HSE06 on r²SCAN geometries gives an O vacancy (charge +1; the missing O was bonded to 3 Ga; nearest metals Ga at 1.8 Å, Ga at 2.0 Å, Ga at 2.4 Å, Ga at 2.8 Å and Zn at 3.4 Å) in InGaZnO4 (amorphous, quench rate = 3 K/ps) (remark: not checked against measurements; a learned potential made the glass; this form is never the stable one in HSE06) a second-moment width √M2 of the full In, Ga and H ESR hyperfine envelope of 62.3 mT, a residual In, Ga and H hyperfine-induced ESR width without the dominant nucleus (SD of the full spectrum about its centre) of 9.3 mT and a spin-density participation ratio normalised to a cell of about 170 atoms of 0.043.